First-principles data

HSE06 hybrid DFT predicts that a (110)-oriented surface of orthorhombic CaCuO2 (Cmmm) (13.5 Å film) (remark: doubtful: it includes the strain energy of another functional's geometry) has a surface formation energy of 1.26 J/m2.

r2SCAN+rVV10 gives a (110)-oriented surface of orthorhombic Ca2MgPAs (Cmc21) (12.2 Å film) a surface formation energy of 1.26 J/m2.

r2SCAN meta-GGA gives a (11-20)-oriented surface of hexagonal Hf2CBi (P63/mmc) (6.8 Å film) a surface formation energy of 1.63 J/m2.

HISS predicts that a (010)-oriented surface of orthorhombic Y6Rh5Cu (Cmmm) (7.2 Å film) (remark: doubtful: it includes the strain energy of another functional's geometry) has a surface formation energy of 1.37 J/m2.

r2SCAN meta-GGA predicts that the (100) surface of Tl2HgGeTe4 (I-42m) (8.3 Å film) has a surface formation energy of 0.17 J/m2.

r2SCAN meta-GGA predicts that a (100)-oriented surface of tetragonal Co2Ni (I4/mmm) (4.9 Å film) has a surface formation energy of 2.49 J/m2.

DFT-LDA predicts that a (010)-oriented surface of orthorhombic RhAsS (Pca21) (17.3 Å film) (remark: doubtful: it includes the strain energy of another functional's geometry) has a surface formation energy of 1.72 J/m2.

r2SCAN+rVV10 predicts that the (11-20) surface of LaScNi2Si2 (P-3m1) (8.2 Å film) has a surface formation energy of 1.84 J/m2.